1. B3 AlSb, at the lattice parameters of GaSb: PBEsol calculated E_gap 1.09 eV [observed: unstrained AlSb (zincblende, F-43m): band gap = 1.6 eV (0 K)]
2. spinel Y2CdS4 (Fd-3m): PBE0@PBE calculated E_gap 2.83 eV
3. NaPdSi2 (Cmcm): PET-OMat-S (machine-learned potential) cell volume per atom 18.5 Å³/atom
4. MgZnHf2O6 (R3), -1.6% biaxial strain in the (0001) plane: PBEsol energy relative to the unstrained structure 7.388 meV per atom, average in-plane stress (tensile positive) -6.328 GPa